Simulation summary

## HfF4(100) with one added HfF4 unit, reaction Hf* + 4 F* + 2 CH3OH(g) → HfF2(OCH3)2(g) + 2 HF(g) at the added Hf atom (originally bonded to 6 F), 1.52 nm² cell
ωB97M-V//r2SCAN+rVV10 results
remark: r2SCAN+rVV10 missed its lab check on which materials etch
overall ΔE per removed atom: 2.91 eV

## β-ZrF4(100) with one added ZrF4 unit, reaction Zr* + 4 F* + 2 THF(g) → ZrF4(THF)2(g) at the added Zr atom (originally bonded to 6 F), 1.54 nm² cell
HSE06-D3(BJ)//r2SCAN+rVV10 results
remark: not checked against measurements
overall ΔE per removed atom: -0.08 eV